Within r²SCAN and HSE06, SnGeMoO6 in #102 is found to have a largest longitudinal e of 0.13 C/m², a largest longitudinal d of 0.3 pC/N, a largest shear d of 1.0 pC/N, a size of hydrostatic d of 0.2 pC/N, a largest longitudinal g of 2.5 mV m/N and a largest thickness coupling k2 of 0.0 %. CuP3O9 in #9 was studied in r²SCAN and HSE06, where its largest longitudinal e equals 0.18 C/m², its largest longitudinal d equals 1.4 pC/N, its largest shear d equals 2.2 pC/N, its size of hydrostatic d equals 0.9 pC/N, its largest longitudinal g equals 22.9 mV m/N and its largest thickness coupling k2 equals 0.3 %. La3Y13O24 (lanthanum yttrium oxide) in #1 was studied in DFT (r2SCAN), where its largest longitudinal e equals 0.17 C/m², its largest longitudinal d equals 0.7 pC/N, its largest shear d equals 1.1 pC/N, its size of hydrostatic d equals 0.7 pC/N, its largest longitudinal g equals 6.0 mV m/N and its largest thickness coupling k2 equals 0.1 %. Within DFT (r2SCAN), Li2BeSiO4 (lithium beryllium silicate) in #20 is found to have a largest longitudinal e of 0.17 C/m², a largest longitudinal d of 1.1 pC/N, a largest shear d of 2.1 pC/N, a size of hydrostatic d of 0.0 pC/N, a largest longitudinal g of 19.8 mV m/N and a largest thickness coupling k2 of 0.3 %. Within r²SCAN+U and HSE06, BaMnTeO6 in #149 is found to have a largest longitudinal e of 0.32 C/m², a largest longitudinal d of 3.4 pC/N, a largest shear d of 7.8 pC/N, a size of hydrostatic d of 0.0 pC/N, a largest longitudinal g of 31.5 mV m/N and a largest thickness coupling k2 of 0.4 %. Within DFT (r2SCAN), half-Heusler TbPtSb is found to have a largest longitudinal e of 0.38 C/m², a largest longitudinal d of 3.6 pC/N, a largest shear d of 6.3 pC/N, a size of hydrostatic d of 0.0 pC/N, a largest longitudinal g of 21.0 mV m/N and a largest thickness coupling k2 of 0.5 %. Within DFT (r2SCAN), SrGe3S4 in #6 is found to have a largest longitudinal e of 0.56 C/m², a largest longitudinal d of 10.5 pC/N, a largest shear d of 37.2 pC/N, a size of hydrostatic d of 7.5 pC/N, a largest longitudinal g of 52.0 mV m/N and a largest thickness coupling k2 of 1.6 %. Ba5Ga4Te4S7 in #44 was studied in r²SCAN+rVV10 and r²SCAN, where its largest longitudinal e equals 0.24 C/m², its largest longitudinal d equals 8.8 pC/N, its largest shear d equals 21.3 pC/N, its size of hydrostatic d equals 1.1 pC/N, its largest longitudinal g equals 82.5 mV m/N and its largest thickness coupling k2 equals 1.0 %. MgAgP (magnesium silver phosphide) in #216 was studied in DFT (r2SCAN), where its largest longitudinal e equals 0.25 C/m², its largest longitudinal d equals 3.3 pC/N, its largest shear d equals 5.7 pC/N, its size of hydrostatic d equals 0.0 pC/N, its largest longitudinal g equals 18.2 mV m/N and its largest thickness coupling k2 equals 0.3 %. Within r²SCAN+rVV10 and r²SCAN, Bi(HSeO3)(SeO3) in Cc is found to have a largest longitudinal e of 0.86 C/m², a largest longitudinal d of 9.6 pC/N, a largest shear d of 11.5 pC/N, a size of hydrostatic d of 8.4 pC/N, a largest longitudinal g of 84.9 mV m/N and a largest thickness coupling k2 of 8.2 %. β-cadmium diphosphide was studied in DFT (r2SCAN), where its largest longitudinal e equals 0.00 C/m², its largest longitudinal d equals 0.0 pC/N, its largest shear d equals 0.2 pC/N, its size of hydrostatic d equals 0.0 pC/N, its largest longitudinal g equals 0.0 mV m/N and its largest thickness coupling k2 equals 0.0 %. Ti2NiRuSb2 (titanium nickel ruthenium antimonide) in #122 was studied in DFT (r2SCAN), where its largest longitudinal e equals 1.25 C/m², its largest longitudinal d equals 9.1 pC/N, its largest shear d equals 16.7 pC/N, its size of hydrostatic d equals 0.0 pC/N, its largest longitudinal g equals 32.9 mV m/N and its largest thickness coupling k2 equals 2.5 %.